Computed values

Q: What does transition-state theory on HSE06-D3(BJ)//r2SCAN+rVV10 give for the reaction [C6H5N]H* + HfCl4 → [C6H5N]HfCl3* + HCl at a full inhibitor layer of aniline (bound by aniline + NH2* → C6H6N* + NH3; 3.8 per nm²), less one molecule per cell, on aminated monoclinic HfO2(001), with 3.8 bridging NH2 and 3.8 bridging OH per nm² (1.06 nm² cell, gas at 10 Pa) (remark: not checked against measurements; from a constrained structure, not a true saddle; the slab has a lower form; the true top may be higher; with estimated vibrations)?
A: The lg(r_net / s⁻¹) per site, competing pathways excluded, T = 150 °C is -4.6, the lg(r_net / s⁻¹) per site, competing pathways excluded, T = 250 °C is -1.3 and the lg(r_net / s⁻¹) per site, competing pathways excluded, T = 350 °C is 1.1.